compound, system, functional, remark, thermodynamically stable charge state with Fermi level at the valence band edge of β-Ga2O3 [e], favored defect charge state with the Fermi level at EC of β-Ga2O3 [e]
interstitial H defect near the a-SiO2/β-Ga2O3 interface with (-201) orientation, "5.2 Å into the β-Ga2O3 from interface 1, bonded to 1 O at charge +1, bonded to 1 Ga at charge -1", HSE06, one site in one model; shallow levels aren't counted; its depth differs with its charge, 1, -1